Computed values

Rh(EtCp)(CO)2/H2 thermal ALD process for Rh on Rh(111), doses: 10 Pa for 2 s then 100 Pa for 10 s, with 5 s purges by a mean-field microkinetic model on r2SCAN+rVV10//rev-vdW-DF2 (worse than guessing on published processes) (remark: this model missed its lab check; the model has no sink for the precursor's carbon, so any that stays limits growth; the slab's lower magnetic state isn't used; self-limited growth) => net Rh GPC at 200 °C 0.29 atoms/nm², net Rh GPC at 300 °C 3.0 atoms/nm², net Rh GPC at 400 °C 3.2 atoms/nm²